First-principles data

## β-gallium oxide [C2/m, No. 12], C atom occupying an O lattice site complexed with a Be atom occupying a Ga lattice site, charge 0, spin 1/2, on the Ga site with 4 O at a mean 1.84 Å and the O site with 3 Ga at a mean 1.87 Å, about C1 symmetry, nucleus: Ga with 4 O at 1.92 to 2.19 Å and 1 C at 1.99 Å, 1.99 Å from the atom with the most spin
DD-PBE0 on HSE06 geometries results
remark: this charge is never the stable one
quadrupole coupling eQVzz/h of ⁶⁹Ga: -45.5 MHz
net spin on the atom (in its Voronoi cell): 0.005 electrons

## hexagonal gallium nitride, Sr atom occupying a Ga lattice site, charge 0, spin 1/2, about Cs symmetry, nucleus: Ga with 4 N at 1.93 to 1.95 Å, 3.29 Å from the atom with the most spin
r²SCAN on HSE06 geometries results
quadrupole coupling eQVzz/h of ⁶⁹Ga: -4.18 MHz
net spin on the atom (in its Voronoi cell): -0.002 electrons